First-principles data

Calculations on a Mn monomer on Pd(111) with PBEsol yield a distance to the nearest Pd atom (at its lowest site) of 2.45 Å, a height above the clean surface's outermost atom (at its lowest site) of 1.83 Å, a Bader charge (at its lowest site) of 0.72 e, a magnitude of its Hirshfeld spin moment (at its lowest site) of 4.49 μB and an energy in the hcp hollow less that in the fcc hollow of -0.017 eV.